First-principles data

According to LDA, a neutral Ga vacancy (site 1 of 2) in Ga4Al3Sb7 in R3 (28-atom cell, from the pure elements) (remark: doubtful: it includes the strain energy of another functional's geometry) has a formation energy of 2.58 eV.